* YGdAl₄ (F4̄3m): r2SCAN lowest optical phonon at the zone centre (negative if imaginary) 134.6 cm⁻¹
* MgScTi (P3m1): PBEsol lowest optical phonon at the zone centre (negative if imaginary) 102.9 cm⁻¹, resistivity from phonons at 300 K (in the basal plane) 115.8 μΩ cm, resistivity from phonons at 300 K (along c) 147.4 μΩ cm, electron-phonon coupling constant λ 0.552, electrons' mean free path at 300 K 2.162 nm
* Ru₂Pt₃Ag (P4/mmm), on the lattice of Ru2Ni3Ag: MACE-MPA-0 (machine-learned potential) lowest optical phonon at the zone centre (negative if imaginary) 93.10 cm⁻¹
* In₅AlAs₃Bi₃ (P3m1): PET-OMat-S+D3(BJ) (machine-learned potential) lowest optical phonon at the zone centre (negative if imaginary) 18.95 cm⁻¹
* V₂MoO₈ (Cmm2), -2% uniaxial strain along [001]: PBEsol lowest optical phonon at the zone centre (negative if imaginary) -131.9 cm⁻¹
* orthorhombic silicon disulfide, +3% uniaxial strain along [100], other dimensions held: PET-MAD-S 1.6+D3(BJ) (machine-learned potential) lowest optical phonon at the zone centre (negative if imaginary) 67.13 cm⁻¹
* Hf₃Ru₂Cu (P4/mmm): PBEsol lowest optical phonon at the zone centre (negative if imaginary) 69.06 cm⁻¹
* K₄H₃F (I4/mmm): PBEsol lowest optical phonon at the zone centre (negative if imaginary) 88.85 cm⁻¹, mean electronic relative permittivity 2.618, long-wavelength refractive index (mean over directions) 1.618, birefringence (extraordinary less ordinary index) -0.003